Cd substituting for Ge in Mg2GeO4 (Fd-3m) (1 in 8) was studied in LDA, where its total magnetic moment per cell equals 1.996 μ_B and its max. atomic spin moment m_s equals 0.244 μ_B.
Iron incorporated on the cobalt sublattice (Fe_{Co}) (site 1 of 8) in niobium vanadium cobalt germanide (NbVCo2Ge2) (Pm) (1 in 16) was studied in r2SCAN+rVV10, where its total magnetic moment per cell equals 1 μ_B and its max. atomic spin moment m_s equals 1.202 μ_B.
Chlorine incorporated on the oxygen sublattice (ClO) (site 2 of 3) in Li2NaAsO4 (Pmn2_1) (1 in 16) was studied in OFR2, where its total magnetic moment per cell equals 1 μ_B and its max. atomic spin moment m_s equals 0.252 μ_B.
Within r2SCAN, a neutral La vacancy in LaScO3 (P-6m2) (45-atom cell) is found to have a total magnetic moment per cell of 3 μ_B and a max. atomic spin moment m_s of 0.146 μ_B.